First-principles data

| Crystal | Case | Theory | Remark | Result |
|---|---|---|---|---|
| a-GaZnO (Ga:Zn = 1:2) | O atom (bonded to 1 Ga and 2 Zn; 3.15 Å from the defect) at an O vacancy holding one H (charge +1; as H on metal; the missing O was bonded to 1 Ga and 2 Zn; nearest metals Ga at 1.8 Å, Zn at 1.9 Å, Zn at 2.4 Å, Zn at 3.3 Å and Zn at 3.4 Å) | LAK on r2SCAN geometries | such values missed their lab check; a learned potential made the glass | nuclear quadrupole coupling constant C_Q of ¹⁷O 4.79 MHz |
| near-interface hydrogen interstitial in HfO2/SiO2/strained Si0.75Ge0.25(001) (lattice-matched in plane to Si) | 0.1 Å into the Si0.75Ge0.25 from interface 1, the upper (001) face of Si0.75Ge0.25 against SiO2, bonded to 1 Ge + 1 Si at charge +1, bonded to 1 Si at charge -1 | TASK | one site in one model; the same calculation in HSE06 missed its lab check | disproportionation energy U_eff for 2 D^q → D^(q+1) + D^(q−1), q = 0 0.07 eV |
| a-InZnO (In:Zn = 2:1) | O atom (bonded to 3 In and 1 Zn at 2.00 to 2.21 Å), no defects, quench #6 | HSE06 on r2SCAN geometries | such values missed their lab check; a learned potential made the glass | nuclear quadrupole coupling constant C_Q of ¹⁷O 3.27 MHz |
| Ba-substituted polar orthorhombic Hf0.5Zr0.5O2 with Ba on 3.12% of cation sites and 1.56% of the O sites vacant to compensate it | ε = +1% (biaxial), (111) film, Zr16Hf15BaO63 SQS supercell, uniform P reversal, oxygen moving across the cation planes via a Pbcm structure | r2SCAN+rVV10 | this method missed its lab check; real films switch at far lower fields | theoretical intrinsic coercivity from the steepest slope of the polarization-reversal path, forward 16.7 MV/cm; intrinsic coercive field from the maximum slope of the switching path, backward 15.7 MV/cm |